First-principles data

1. baddeleyite-type HfO2, fluorine incorporated on the oxygen sublattice complexed with interstitial nitrogen, charge +1, spin 1/2, on the O site with 3 Hf at a mean 2.08 Å, about C1 symmetry, nucleus: F with 3 Hf at 2.15 to 2.26 Å and 1 O at 2.45 Å, part of the defect, 2.54 Å from the atom with the most spin: DFT-HSE06 (remark: this charge is never the stable one; in a test radical the isotropic part was over 25% off the all-electron value) isotropic ¹⁹F hyperfine coupling a 0.98 MHz, axial ¹⁹F hyperfine coupling b (A∥ = a + 2b) 6.35 MHz
2. methylated a-SiO2 slab modeling SiOCH, bearing 2.8 Si-CH3 groups and 1.4 OH groups per nm², reaction O-H* + SiMe3(NHSiMe3) → O-SiMe3* + SiMe3(NH2) (SiMe3(NHSiMe3) = hexamethyldisilazane), in-plane cell area 1.45 nm², pressure of the gas 10 Pa: transition-state theory on rev-vdW-DF2//r2SCAN+rVV10 (remark: this method missed its lab check on sticking probabilities; one patch of a glass that a learned potential made; the slab may have a lower form) Arrhenius activation energy of the reaction from the adsorbed state (250 °C) 0.79 eV, log10 of the rate constant of the reaction from the adsorbed state in s⁻¹ (250 °C) 4.0, log10 of the reverse rate constant in s⁻¹ (250 °C) 1.1, log10 of the reaction probability per collision (250 °C) -6.6
3. a free-standing (010) film of 2 cation layers cut from brookite (Pbca) TiO2, indexed on a 9.2 × 5.4 × 5.1 Å cell, bare: r2SCAN+rVV10 (remark: not checked against measurements; the film left that phase as it relaxed, and what it became depends on the search) spacing between cation layers 1 and 2 (counted from the surface, mean of both faces) 2.368 Å
4. two-HF pathway for Si–N cleavage of the silicon nitride model cluster SiF3-N(SiH3)2 in water, with 3 extra water molecules treated explicitly, 1 mol L⁻¹ preassembled etchant, via an associative pathway: LC-ωPBE-D3(BJ)/SMD//B3LYP-D4 (remark: this method missed its lab check) Gibbs energy of the reactant complex relative to the separated reactants (25 °C) 30.2 kJ/mol, Gibbs energy of the first transition state relative to the separated reactants (Si-F forms and 2 H transfers, 25 °C) 42.6 kJ/mol, Gibbs energy of the first intermediate relative to the separated reactants (adduct, 25 °C) 9.4 kJ/mol, Gibbs energy of the second transition state relative to the separated reactants (H transfer, 25 °C) 23.0 kJ/mol, Gibbs energy of the second intermediate relative to the separated reactants (adduct, 25 °C) 11.3 kJ/mol, Gibbs energy of the third transition state relative to the separated reactants (Si-O forms, 25 °C) 23.0 kJ/mol
5. CO on Al-terminated RuAl(100): detailed balance with unit sticking on RPBE//rev-vdW-DF2 (remark: the same calculation in rev-vdW-DF2 missed its lab check on binding energies) log10 of the desorption rate constant in s⁻¹ (200 °C) 9.6, log10 of the desorption rate constant in s⁻¹ (300 °C) 10.5, log10 of the desorption rate constant in s⁻¹ (400 °C) 11.1
6. dissociation of adsorbed MoCl5 into adsorbed MoCl4 and Cl on CH3-precovered Mo(110) (3.6 CH3 per nm²), slab cell with a surface area of 1.12 nm²: rev-vdW-DF2 (remark: this method missed its lab check on clean surfaces' barriers; the saddle has no imaginary mode on a rigid slab; the layer rearranges into a higher form than its reference, and a lower one may exist; the clean surface's value is doubtful) energy of the transition state less that on the clean surface, both relative to the gas 0.40 eV
7. free pair of neutral phosphorus and barium atoms, lowest electronic state found, head-on collision, vs. center-of-mass energy: scalar-relativistic CCSD(T) (remark: not checked against measurements) distance of closest approach (at 1 eV) 2.055 Å, distance of closest approach (at 3 eV) 1.926 Å, distance of closest approach (at 30 eV) 1.440 Å, distance of closest approach (at 100 eV) 1.136 Å, distance of closest approach (at 300 eV) 0.836 Å
8. 3R-InSe, oxygen incorporated on the selenium sublattice, Wyckoff site 3a, coordination number 3 with In ligands, mean distance 2.65 Å, optimal growth conditions for this dopant, elemental-referenced chemical potentials -3.19 eV (O) and -1.31 eV (Se): r2SCAN+rVV10 with HSE06 band edges (remark: the defect may not keep this charge in a larger cell; not checked against measurements) formation energy with Fermi level at valence band top (charge -1) 2.72 eV